Calculated properties

Calculations on a 2D slab of Ga₂SeTe with PBE+D4 (remark: doubtful) yield an EA of 3.99 eV.
Calculations on the (112̄0) surface of HgSeTe₂Zn₂ in P3m1 (4.3 Å thick layer) with DFT (PBE) yield an EA of 2.98 eV.
Calculations on the (112̄0) surface of ilmenite-type MgO₃Sn (5.3 Å thick layer) with DFT (PBEsol) yield an EA of 4.80 eV.
Calculations on the (110) surface of zincblende CdS in F4̄3m (16.8 Å thick layer) with PW91 yield an EA of 4.73 eV. Experiment gives CdS (P63mc) an electron affinity of 4.5 eV.
Calculations on a 2D slab of CdMoO₆Te in P4̄2₁m (2-layer) with HSE06@PBE yield an EA of 4.33 eV.
With HSE06@PBE, we obtain for the (112̄0) surface of CdSSeZn in P3m1 (8.2 Å thick layer) an EA of 3.89 eV.
Calculations on the (100) surface of Br₃CsSr in Pnma (12.6 Å thick layer) with HSE06@PBE yield an EA of 2.19 eV.
Calculations on a 2D slab of GaInSeTe with r2SCAN+D3(BJ) (remark: doubtful) yield an EA of 4.25 eV.